Simulation summary

According to PBEsol+DMFT, the Co_Hf⁰ defect (8-fold site) in Co₂Hf₃Rh (P4/mmm, #123) (24-atom simulation cell) has a largest local d moment surviving at long times in the paramagnet of 1.424 μ_B and an instantaneous d-shell moment (maximum over sites) of 1.821 μ_B. At the PBEsol+DMFT level, a neutral Ag vacancy in Ti4CoAg (P4/mmm) (24-atom cell) shows a largest local d moment surviving at long times in the paramagnet of 0.372 μ_B and an instantaneous d-shell moment (maximum over sites) of 1.694 μ_B. According to PBEsol+DMFT, a (10-11)-oriented surface of CoIr (R-3m, #166) (film thickness 9.1 Å) (remark: doubtful: the cells may differ in a second way, such as a distortion that only some of them made, so their differences needn't come from the stated change) has a largest local d moment surviving at long times in the paramagnet of 1.329 μ_B, an instantaneous d-shell moment (maximum over sites) of 1.810 μ_B and a quasiparticle mass enhancement factor m*/mb of 2.316. At the PBEsol+DMFT level, Mo₂TaTi₂W (P4/mmm, #123) shows a largest local d moment surviving at long times in the paramagnet of 0.145 μ_B, an instantaneous d-shell moment (maximum over sites) of 1.760 μ_B and a quasiparticle mass enhancement factor m*/mb of 1.103. At the PBEsol+DMFT level, NiNb2S6 (C2/m) shows a largest local d moment surviving at long times in the paramagnet of 0.000 μ_B, an instantaneous d-shell moment (maximum over sites) of 1.647 μ_B and a quasiparticle mass enhancement factor m*/mb of 1.081. According to PBEsol+DMFT, Al substituting for Si in Fe5B2Si (Fmmm) (1 in 4) has a largest local d moment surviving at long times in the paramagnet of 0.893 μ_B and an instantaneous d-shell moment (maximum over sites) of 1.913 μ_B. At the PBEsol+DMFT level, the V_N⁰ defect in Mo₃NNi₂ (P4₁32, #213) (24-atom simulation cell) shows a largest local d moment surviving at long times in the paramagnet of 0.107 μ_B and an instantaneous d-shell moment (maximum over sites) of 1.763 μ_B. At the PBEsol+DMFT level, NbAu4 (I4/mmm) shows a largest local d moment surviving at long times in the paramagnet of 0.126 μ_B, an instantaneous d-shell moment (maximum over sites) of 1.765 μ_B and a quasiparticle mass enhancement factor m*/mb of 1.080.